DFT results

## SnNiZr half-Heusler, 600 K
r2SCAN results
cubic-to-harmonic force ratio in percent at classical thermal displacements: 18
percent 4-phonon contribution to τ⁻¹ of heat-carrying phonons: 9
coherences' conductivity κC as a percentage of total lattice thermal conductivity: 2

## monoclinic ordered Ga0.125Al0.875N in Cm
r2SCAN results
remark: signs depend on the cell's orientation
piezoelectric constant e31: 0.00 C/m²
piezoelectric constant e32: 0.01 C/m²
piezoelectric constant e33: -0.01 C/m²
piezoelectric constant e35: 0.31 C/m²